[PBEsol] YHfAs (space group #129): heat of formation = -0.99 eV/atom
[HSE06] NaAg5Po2F2 (space group #139) (remark: doubtful: it includes the strain energy of another functional's geometry): heat of formation = -0.60 eV/atom